DFT results

[r²SCAN] Mo₂Ta₅W₅ in #123: bulk modulus = 263 GPa
[r²SCAN] Gd₃InN in #221: bulk modulus = 86 GPa
[r²SCAN] CaPtF6 in R-3: bulk modulus = 19 GPa
[r²SCAN] S4N4 in I-42m: bulk modulus = 4 GPa
[r²SCAN] alpha-O₇Si₂Y₂: bulk modulus = 137 GPa; vs measured: O7Si2Y2 (γ, P21/c): bulk modulus 112 GPa (ceramic)
[r²SCAN] AgCr₂O₈Y in #82: bulk modulus = 105 GPa
[r²SCAN] CrFeO₆Te in #102: bulk modulus = 211 GPa
[r²SCAN] Bi₂CaRh in #129: bulk modulus = 51 GPa
[DFT-LDA] CuAl2Se4 in I-4: bulk modulus = 48 GPa
[r²SCAN] 2H-CuFeO2 in P63/mmc: bulk modulus = 160 GPa; vs measured: CuFeO2 (delafossite): bulk modulus 156 GPa (powder, 3rd-order Birch-Murnaghan fit to 10 GPa, high-pressure XRD)
[r²SCAN+U] Cu₃O₅Ra₂ in #65: bulk modulus = 100 GPa
[r²SCAN+rVV10] AgHf₂Re in #123: bulk modulus = 160 GPa
[r²SCAN+U] MgNi2F6 in P-31m: bulk modulus = 109 GPa
[r²SCAN] CuGaMg₂Se₄ in #121: bulk modulus = 58 GPa
[r²SCAN] O₁₃V₆ in #12: bulk modulus = 185 GPa
[r²SCAN] Co5Ni3Al18 in Cm: bulk modulus = 140 GPa